First-principles data

| compound | space group | system | functional | remark | energy of formation [eV/atom] | expt. |
|---|---|---|---|---|---|---|
| Cd5Hg3S7Se | R3m | - | PBE | - | -0.44 | - |
| tetragonal Li₂Mg₃As₂Se | #123 | - | PBE | - | -0.71 | - |
| alpha-NaS | #189 | - | PBE | doubtful: it includes the strain energy of another functional's geometry | -0.83 | formation enthalpy = -201.3 kJ/mol (298 K) |
| rhombohedral LuWAs₃ | #167 | - | PBE | doubtful: it includes the strain energy of another functional's geometry | -0.15 | - |
| tetragonal Sc₂MnRh₅C₂ | #127 | - | PBE | - | -0.34 | - |
| rhombohedral ordered NaTa₀.₅Nb₀.₅O₃ | #146 | - | r²SCAN+rVV10 | doubtful: it includes the strain energy of another functional's geometry | -2.89 | - |
| monoclinic ordered Sn₀.₅Si₀.₅O₂ | #3 | - | r2SCAN | - | -2.20 | - |
| orthorhombic YAl₃InN₅ | #44 | - | WC | doubtful: it includes the strain energy of another functional's geometry | -0.95 | - |
| rhombohedral ordered YSc₀.₅Ga₀.₅N₂ | #160 | - | MACE-MPA-0 (machine-learned potential) | - | -1.29 | - |
| Al4NPAs2 | Cm | - | PBE | - | -0.55 | - |
| tetragonal AgCrF₃ | #140 | FM state | PBEsol | - | -1.65 | - |
| tetragonal BiPS₄ | #82 | - | LDA | - | -0.32 | - |
| monoclinic Mn₂PI | #8 | - | PBE | - | -0.23 | - |
| WMoO6 | P4mm | - | PBE | doubtful: it includes the strain energy of another functional's geometry | -2.02 | - |
| monoclinic SnPbGe₂ | #8 | - | r²SCAN+D3(BJ) | doubtful: it includes the strain energy of another functional's geometry | 0.16 | - |
| tetragonal Ga₂AlPAs₂ | #119 | - | r2SCAN | - | -0.52 | - |
| cubic NiS | #225 | - | MACE-MPA-0 (machine-learned potential) | - | -0.20 | NiS (α): formation enthalpy = -82 kJ/mol, or -0.425 eV/atom |
| Si2CGe | P3m1 | - | PBEsol | - | 0.31 | - |
| orthorhombic ordered LiGa₀.₅Al₁.₅ | #47 | - | PBE | - | 0.10 | - |
| Ga3AsBi2 | P3m1 | - | revPBE | - | -0.09 | - |
| NaVOSe | Pmm2 | - | PBEsol | - | -1.26 | - |
| LaYLu2O6 | Pm | - | SCAN | doubtful: it includes the strain energy of another functional's geometry | -3.82 | - |
| Pt2Mo-type VNi2 | Immm | - | PET-OMat-S (machine-learned potential) | - | -0.23 | - |
| olivine LiFeAsO4 | Pnma | - | LDA | - | -1.65 | - |